Computed values

When a Ga atom (bonded to 4 O; 2.37 Å from the defect) at an O vacancy holding two H (charge +2; as one H on metal and a hydroxyl; the missing O was bonded to 2 In and 1 Ga; nearest metals In at 2.0 Å, In at 2.1 Å, Ga at 2.8 Å, Ga at 3.0 Å and Ga at 3.4 Å) in amorphous In-Ga-Zn oxide (In:Ga:Zn = 3:2:1) is calculated with LAK on r2SCAN geometries (remark: such values missed their lab check; a learned potential made the glass), the quadrupole coupling C_Q of ⁷¹Ga is -22.3 MHz. We ran r2SCAN with semicore states on a Ga atom (bonded to 5 O at 1.82 to 2.31 Å) in amorphous oxide with a metal composition of In:Ga:Zn = 2:1:1 (no defects, quench #8) (remark: such values missed their lab check; a learned potential made the glass) and found that its quadrupole coupling C_Q of ⁷¹Ga is -22.9 MHz. When a Ga atom (bonded to 4 O at 1.83 to 1.88 Å) (the highest in coupling of 3 such) in amorphous In-Ga oxide (In:Ga = 1:1) (defect-free, quenched sample 8) is calculated with LAK on r2SCAN geometries (remark: such values missed their lab check; a learned potential made the glass), the quadrupole coupling C_Q of ⁷¹Ga is 30.9 MHz. We ran LAK on r2SCAN geometries on a Ga atom (bonded to 4 O; 3.71 Å from the defect) at an O vacancy (charge 0; the missing O was bonded to 2 Ga and 1 Zn; nearest metals Ga at 1.5 Å, Ga at 1.6 Å, Zn at 1.9 Å, Ga at 3.5 Å and Zn at 3.5 Å) in amorphous oxide with a metal composition of In:Ga:Zn = 1:3:2 (remark: such values missed their lab check; a learned potential made the glass) and found that its quadrupole coupling C_Q of ⁷¹Ga is -18.9 MHz.